DFT results

Crystal	Symmetry	System	Method	Remark	Result
rutile TiO2	P42/mnm	Fe on Ti's site, charge +2, spin 2, about Cs symmetry, nucleus: Ti with 6 O at 1.86 to 2.08 Å, 2.98 Å from the atom with the most spin	PBEsol on HSE06 geometries	not checked against measurements	⁴⁷Ti QCC 14.0 MHz
NI⁺ formation from gas-phase NOI (e⁻ + NOI → NI⁺ + O + 2e⁻)	-	-	ωB97M-V//ωB97X-D3(BJ)	not checked against measurements; spin-contaminated	thermochemical onset at 0 K 15.26 eV